Calculated properties

| formula | case | method | remark | energy of the final state with respect to the neutral site plus free NH3 [eV] |
|---|---|---|---|---|
| O vacancy near the interface of SiO2-on-Si(001) (structure model 3) | 5.7 Å into the amorphous SiO2 from interface 1, total charge 0, reaction: Si-Si + NH3 → Si-NH2 + H-Si | r²SCAN | one path at one site in one model; an end point may not be fully relaxed; may include a change elsewhere in the stack; not checked against measurements | -1.52 |